Simulation summary

| Crystal | Space group | Theory | DOS within ~0.2 eV of EF [states/eV per atom] | Fermi velocity averaged over the Fermi surface [10⁵ m/s] |
|---|---|---|---|---|
| Rh3Ir | Pmmm, No. 47 | PBEsol | 1.191 | 4.433 |